| Compound | Symmetry | System | Theory | Remark | 300 K lattice thermal conductivity with phonon MFPs boundary-limited to 20 nm [W/(m K)] | 300 K lattice thermal conductivity with phonon MFPs boundary-limited to 100 nm [W/(m K)] | 300 K lattice thermal conductivity with phonon MFPs boundary-limited to 1000 nm [W/(m K)] |
|---|---|---|---|---|---|---|---|
| 4H-SiC | P63mc | Fe on Si's site, 4H polytype, hexagonal (h) Si site, neutral, 1e20 defects/cm³, averaged over directions | HSE06 (partly with r2SCAN force constants) + T-matrix and Boltzmann transport | the same calculation in r2SCAN missed its lab check; from a small supercell, whose images affect the defect strongly | 26.7 | 60.8 | 126 |